Crystal	Symmetry	Case	Method	HSE06 conduction band offset relative to silicon [eV]	HSE06 valence band offset E_v(Si) − E_v(material) [eV]	Lowest barrier to carrier injection from silicon with the HSE06 hybrid functional [eV]
tetragonal TiGe₃O₈	P-4m2, #115	(001) face, against: Si	band alignment (HSE06, as a correction to r2SCAN+rVV10)	-0.47	4.03	-0.47